{"formula": "YLuSc2O6", "sg": "R3, rhombohedral", "case": "neutral scandium self-interstitial, supercell size: 40 atoms, reference: pure elements", "xc": "r²SCAN+D3(BJ)", "defect formation energy [eV]": 3.52}
{"formula": "V2Pt9Ag", "sg": "P4/mmm, tetragonal", "case": "neutral platinum vacancy (site 2 of 4), supercell size: 24 atoms, reference: pure elements", "xc": "MACE-MPA-0 (machine-learned potential)", "defect formation energy [eV]": 1.80}
{"formula": "Hf3Zr3CN5", "sg": "Pmm2, orthorhombic", "case": "neutral interstitial oxygen atom, supercell size: 24 atoms, reference: pure elements", "xc": "BEEF-vdW", "remark": "doubtful: it includes the strain energy of another functional's geometry", "defect formation energy [eV]": 0.20}
{"formula": "In3BN4", "sg": "P-43m, cubic", "case": "neutral boron vacancy, supercell size: 64 atoms, reference: pure elements", "xc": "r²SCAN+SOC", "remark": "doubtful: it includes the strain energy of another functional's geometry", "defect formation energy [eV]": 6.27}
{"formula": "Ba3TaSn2O9", "sg": "P4/mmm, tetragonal", "case": "neutral barium vacancy (site 1 of 2), supercell size: 30 atoms, reference: pure elements", "xc": "DFT-HSE06", "remark": "doubtful: it includes the strain energy of another functional's geometry", "defect formation energy [eV]": 2.91}
{"formula": "MoPtPdNi", "sg": "P4mm, tetragonal", "case": "neutral antisite platinum on the nickel sublattice, supercell size: 32 atoms, reference: pure elements", "xc": "PET-OMat-S (machine-learned potential)", "defect formation energy [eV]": -0.43}
{"formula": "IrIn2O6", "sg": "Pnnm, orthorhombic", "case": "neutral oxygen vacancy (next to 1 Ir), supercell size: 36 atoms, reference: pure elements", "xc": "DFT-HSE06", "remark": "doubtful: it includes the strain energy of another functional's geometry", "defect formation energy [eV]": 0.50}
{"formula": "LaRhAl11", "sg": "P-1, triclinic", "case": "neutral aluminum vacancy (next to 9 Al, 2 La and 1 Rh), supercell size: 26 atoms, reference: pure elements", "xc": "DFT-PBEsol", "defect formation energy [eV]": 0.74}